First-principles data

Task: estimate the rSCAN result for HfZrRe4 [P63mc] (remark: doubtful: it includes the strain energy of another functional's geometry).
Answer: excess enthalpy over a mechanical mixture of P63/mmc HfRe2 and P63/mmc ZrRe2 1.700 meV atom⁻¹

Task: estimate the vdW-DF-C09 result for Hf3ZrRe8 [P3m1, trigonal] (remark: doubtful: it includes the strain energy of another functional's geometry).
Answer: excess enthalpy over a mechanical mixture of P63/mmc HfRe2 and P63/mmc ZrRe2 -0.108 meV atom⁻¹